{"formula": "near-interface N vacancy complexed with 2 H atoms for Si3N4 on the polar faces of GaN", "case": "Ga-face GaN(0001)/Si3N4, interface no. 1, 1.4 Å on the GaN side", "xc": "hybrid DFT (HSE06)", "remark": "one site in one model; its depth differs with its charge; this method missed its lab check", "Fermi contact coupling of 69Ga at the atom carrying the most spin, charge state 0 [MHz]": 1580.9}